First-principles data

Formula, System, Theory, Remark, ¹¹⁵In nuclear quadrupole coupling constant (C_Q) [MHz], EFG asymmetry parameter η
glassy InGaZnO4, "In atom (bonded to 6 O; 3.95 Å from the defect) at an O vacancy holding one H (charge +1; as H on metal; the missing O was bonded to 1 In, 1 Ga and 2 Zn; nearest metals Ga at 1.9 Å, In at 2.3 Å, Zn at 2.6 Å, Zn at 3.1 Å and In at 3.6 Å)", r2SCAN, "such values missed their lab check, which had only other elements; a learned potential made the glass; includes a lasting rearrangement of the glass", 104, 0.29